DFT results

Zr3AsTe3 (space group P21/m, no. 11), (100) surface
functional: GGA-PBEsol
electron work function: 4.40 eV

Dy2RuGe2 (space group C2/m, no. 12), (20-1) surface
functional: r²SCAN
electron work function: 2.90 eV

Mg2Ni3Si Laves phase, (0001) surface, non-spin-polarized
functional: r2SCAN+rVV10
electron work function: 3.78 eV

InIrO4 (space group P2/c, no. 13), (100) surface
functional: r2SCAN+rVV10
electron work function: 6.64 eV

Heusler Co2NbGa, (111) surface
functional: r²SCAN
electron work function: 4.75 eV

MoRh6Sn (space group P4/mmm), (112) surface
functional: r²SCAN
electron work function: 4.84 eV

ZrNb5C5 (space group C2/m, no. 12), (010) surface
functional: r²SCAN
electron work function: 3.59 eV

antiperovskite Dy3InN, (110) surface
functional: r²SCAN
electron work function: 2.70 eV

U2Ru5In (space group Pbam, no. 55), (041) surface
functional: r²SCAN
electron work function: 3.95 eV

A15 Nb3Ir, (210) surface
functional: r²SCAN
electron work function: 4.12 eV

ThGa2 (space group I41/amd), (105) surface
functional: GGA-PBEsol
electron work function: 4.03 eV

Ti6PtSb (space group Pm-3), (111) surface
functional: GGA-PBEsol
electron work function: 3.52 eV

η-Ta2N3, (100) surface
functional: r²SCAN
electron work function: 5.23 eV

Tb5HgSe4 (space group I4/m, no. 87), (001) surface
functional: r2SCAN+rVV10
electron work function: 3.07 eV

Sc3Cu4Ge4 (space group Immm, no. 71), (114) surface
functional: r²SCAN
electron work function: 4.27 eV

Zn3Bi4Sb2 (space group P-1), (110) surface
functional: r2SCAN+rVV10
electron work function: 4.22 eV

V2CrRe (space group Fm-3m, no. 225), (111) surface
functional: r²SCAN
electron work function: 3.85 eV

BaNi5B2 (space group Immm, no. 71), (103) surface, non-spin-polarized
functional: r²SCAN
electron work function: 3.08 eV

V3Ru4Si (space group R-3m), (11-26) surface
functional: r²SCAN
electron work function: 4.08 eV

Zr7N8 (space group P-1), (1-11) surface
functional: r²SCAN
electron work function: 2.48 eV

Rh3B (space group Pnma, no. 62), (010) surface
functional: r²SCAN
electron work function: 4.26 eV

HoRh2Si2 (space group I4/mmm, no. 139), (105) surface
functional: r²SCAN
electron work function: 3.98 eV

Nd11Ir4In9 (space group Cmmm), (120) surface
functional: r²SCAN
electron work function: 3.10 eV

Mg3Ag2 (space group R-3m, no. 166), (10-17) surface
functional: r²SCAN
electron work function: 3.90 eV

YAlSi (space group Cmcm, no. 63), (011) surface
functional: r²SCAN
electron work function: 3.86 eV

Sc2GaTe (space group Cmcm, no. 63), (010) surface
functional: r²SCAN
electron work function: 3.78 eV

ZrFe6Sn6 (space group P6/mmm, no. 191), (0001) surface
functional: r²SCAN
electron work function: 4.77 eV

TiMo2B2 (space group P4/mbm), (111) surface
functional: r²SCAN
electron work function: 4.55 eV

UFeIr2 (space group P4/mmm), (111) surface
functional: r²SCAN
electron work function: 3.84 eV

Sc2Ir5GeB2 (space group P4/mbm, no. 127), (311) surface
functional: r²SCAN
electron work function: 4.53 eV

Sc6Mg2C (space group Fm-3m, no. 225), (110) surface
functional: GGA-PBEsol
electron work function: 3.45 eV

NaMoN2 (space group Pbca, no. 61), (100) surface
functional: r²SCAN
electron work function: 3.42 eV